First-principles data

| Compound | Space group | Case | Method | Result |
|---|---|---|---|---|
| trigonal Sn<sub>2</sub>Ni<sub>2</sub>ScLa | P-3m1 | (10-10) face, 3.8 Å film | DFT-PBEsol | density of states within about 0.2 eV of the Fermi level 1.408 states/eV per atom |
| Ba3Cu4Sb4 | P-1 | Au substituting for Cu (3-fold site), 1 in 12 | DFT-PBEsol | substitution energy -0.58 eV |